Task: estimate the OFR2 result for Pd substituting for Al in V2AlC MAX phase [P63/mmc] (1 in 8) (remark: doubtful: it includes the strain energy of another functional's geometry).
Answer: substitution energy 0.35 eV

Q: What does SOGGA give for N substituting for O in Eu2OI2 [Ibam] (1 in 6) (remark: doubtful: it includes the strain energy of another functional's geometry)?
A: The substitution energy is 3.28 eV.

Task: estimate the SevenNet-l3i5 (machine-learned potential) result for P substituting for S (site 3 of 3) in Ta2WS5Se [Cm] (substitution level 1/20) (remark: doubtful: it includes the strain energy of another functional's geometry).
Answer: substitution energy 1.14 eV

Q: What does PET-MAD-S 1.6 (machine-learned potential) give for Li substituting for Ag (next to 8 Ag and 4 Zn) in Ag4Zn [C2/m] (substitution level 1/28)?
A: The substitution energy is -0.48 eV.

Task: estimate the DFT (PBEsol) result for Bi substituting for Zn (site 3 of 4) in BeZn4Te5 [R3m] (substitution level 1/16).
Answer: substitution energy 2.65 eV

Task: estimate the DFT (PBEsol) result for Zn substituting for In in Au5InGe [P4/mmm] (substitution level 1/4).
Answer: substitution energy 0.08 eV

Q: What does PET-MAD-S 1.6 (machine-learned potential) give for Y substituting for Hf (site 2 of 2) in Hf4GaGeC2 [P-6m2] (substitution level 1/16)?
A: The substitution energy is 0.66 eV.

Q: What does hybrid DFT (HSE06) give for Pd substituting for As in famatinite-type Cu3AsSe4 (substitution level 1/4) (remark: doubtful: it includes the strain energy of another functional's geometry)?
A: The substitution energy is 0.90 eV.

Q: What does DFT (r2SCAN) give for In substituting for Zn in SrPtZn [P-6m2] (substitution level 1/8)?
A: The substitution energy is 0.13 eV.

Task: estimate the DFT (PBEsol) result for As substituting for S (next to 1 Cu, 1 Hf and 2 Sc) in ScCuHfS4 [Imma] (substitution level 1/16).
Answer: substitution energy 2.62 eV

Q: What does DFT (PBEsol) give for La substituting for Lu in LuCuSi [P63/mmc] (1 in 8)?
A: The substitution energy is 0.43 eV.

Task: estimate the DFT (PBEsol) result for P substituting for N in MnN [I4/mmm] (1 in 16).
Answer: substitution energy 2.53 eV

Task: estimate the PET-OMat-S (machine-learned potential) result for Al substituting for Cd in Ba2Cd [I4/mmm] (substitution level 1/9).
Answer: substitution energy 0.38 eV

Task: estimate the DFT (r2SCAN) result for Al substituting for B in LiBC4N4 [P-43m] (1 in 4).
Answer: substitution energy -0.04 eV

Task: estimate the DFT (PBEsol) result for Bi substituting for Sn in Sc5Sn3 [P6_3/mcm] (substitution level 1/12).
Answer: substitution energy 0.11 eV

Task: estimate the PET-OMat-S (machine-learned potential) result for In substituting for Ge in MnCo2Ge [Fm-3m] (substitution level 1/8).
Answer: substitution energy 1.20 eV

Task: estimate the DFT (PBEsol) result for Pb substituting for Hf in CdI2-type HfSe2 (substitution level 1/9) (remark: doubtful: it includes the strain energy of another functional's geometry).
Answer: substitution energy 4.33 eV

Task: estimate the PET-OMat-S (machine-learned potential) result for Pb substituting for Sc (site 1 of 2) in YSc4AlN6 [Pmmm] (substitution level 1/8).
Answer: substitution energy 6.44 eV

Q: What does BEEF-vdW give for Sn substituting for Ge in A15 V3Ge (substitution level 1/8)?
A: The substitution energy is 1.17 eV.

Q: What does GAM give for Rh substituting for Nb in δ′-NbN [P6_3/mmc] (substitution level 1/18) (remark: doubtful: it includes the strain energy of another functional's geometry)?
A: The substitution energy is 3.07 eV.

Task: estimate the DFT (PBEsol) result for Ti substituting for Ga in Ga3VO7 [R3m] (1 in 9).
Answer: substitution energy -2.57 eV

Q: What does hybrid DFT (HSE06) give for Sn substituting for Al (next to 8 Al, 2 Cu and 2 Ti) in TiAgCuAl9 [P4mm] (substitution level 1/36)?
A: The substitution energy is 0.65 eV.

Task: estimate the hybrid DFT (HSE06) result for Au substituting for Zn (site 3 of 3) in ScZn3InO6 [R3m] (1 in 9) (remark: doubtful: it includes the strain energy of another functional's geometry).
Answer: substitution energy 4.83 eV

Q: What does DFT (r2SCAN) give for Li substituting for Cu (8-fold site) in Ca2MgCu3Sn4 [C222] (substitution level 1/9) (remark: doubtful: it includes the strain energy of another functional's geometry)?
A: The substitution energy is -0.59 eV.

Task: estimate the WC result for In substituting for Sn (site 2 of 3) in Pb3Sn3SSe5 [P3m1] (1 in 12) (remark: doubtful: it includes the strain energy of another functional's geometry).
Answer: substitution energy 0.11 eV

Q: What does r²SCAN+rVV10+SOC give for Nb substituting for Ti in TiNi2Te3 [P2_1/m] (substitution level 1/4) (remark: doubtful: it includes the strain energy of another functional's geometry)?
A: The substitution energy is 0.59 eV.

Q: What does rMS-RPBEl give for Bi substituting for Sc (next to 3 Ge, 10 Sc and 2 Te) in Sc10Ge3Te3 [P-62m] (1 in 20) (remark: doubtful: it includes the strain energy of another functional's geometry)?
A: The substitution energy is 1.72 eV.

Task: estimate the PET-OMat-S (machine-learned potential) result for Au substituting for Ni (next to 9 Ni and 3 Pt) in Pt3Ni5 [C2/m] (substitution level 1/15).
Answer: substitution energy 0.29 eV

Task: estimate the DFT (r2SCAN) result for Cl substituting for B in Pt2B [P6_3/mmc] (substitution level 1/8).
Answer: substitution energy 3.52 eV

Q: What does MACE-MPA-0 (machine-learned potential) give for P substituting for O in La5Sn3O [P63/mcm] (1 in 4)?
A: The substitution energy is 2.63 eV.

Task: estimate the optB86b-vdW result for Sn substituting for P in InGaPSb [P3m1] (substitution level 1/9) (remark: doubtful: it includes the strain energy of another functional's geometry).
Answer: substitution energy 1.17 eV

Task: estimate the hybrid DFT (HSE06) result for vanadium substituting for Nb (next to 6 Mo, 6 Nb and 2 W) in Nb5W2Mo5 [C2/m] (substitution level 1/15).
Answer: substitution energy 0.12 eV